DFT results

## InP, pair made of antisite P on the In sublattice and an In-site vacancy, charge 0, spin 1/2, about Cs symmetry, nucleus: P with 4 P at 2.18 to 2.27 Å, part of the defect, 6.6 Å from the atom with the most spin
HSE results
remark: a lower, rearranged state exists; the isotropic part lacks core polarization
isotropic ³¹P hyperfine coupling constant: -2.57 MHz
³¹P dipolar HFC A_dip (A∥ = A_iso + 2A_dip): 0.32 MHz

## initially bare Si0.5Ge0.5(100), with buckled dimers (p(2×2)), after adsorbing 3.3 Cl per nm², 1.23 nm² cell
r2SCAN+rVV10 results
remark: from a provisional projection; one random arrangement of the alloy
avg. ICOHP of intact Si–Ge/Si–Si back bonds, before modification, surface Si binding 1 added Cl: -5.56 eV
mean ICOHP of the unbroken Si–Ge and Si–Si backbonds after surface modification (surface Si bound to 1 of the added Cl atoms): -5.08 eV